DFT results

amorphous form of InGaZnO₄, mean spectrum of 64 random O atoms, no defects, spectrum broadened by 1 eV and calibrated in energy to the experimental ZnO peak; r2SCAN with a full core hole (remark: such values missed their lab check; a learned potential made the glass); O K-edge absorption threshold (taken at a cross-section of 0.25 Mb) 532.07 eV; centroid energy of the O K-edge absorption spectrum between 528 and 548 eV 538.56 eV; energy of the sole O K-edge XANES peak 534.4 eV